Computed values

crystal; system; theory; quadrupole coupling eQVzz/h of ⁶⁹Ga [MHz]; net spin on the atom (in its Voronoi cell) [electrons]
wurtzite GaN; substitutional Ge impurity at the N site, charge +1, spin 1, about C3v symmetry, nucleus: Ga with 4 N at 1.94 to 1.97 Å, 3.69 Å from the atom with the most spin, mean of 6 alike; r²SCAN on HSE06 geometries; 7.95; -0.001